Within HSE06+rVV10 on r2SCAN+rVV10 geometries, one Y atom on a free-standing octahedral (1T) SnS2 monolayer missing one S atom from the upper face and a nearest S atom from the lower face (remark: not checked against measurements; a trap on the path costs more to leave) is found to have an energy barrier for passing through the monolayer from the landing site of 1.43 eV.

one Ag atom on free-standing pristine monolayer 1H-WSe2, at 2% biaxial tension was studied in HSE06+rVV10 on r2SCAN+rVV10 geometries (remark: not checked against measurements), where its energy barrier for passing through the monolayer from the landing site equals 3.12 eV.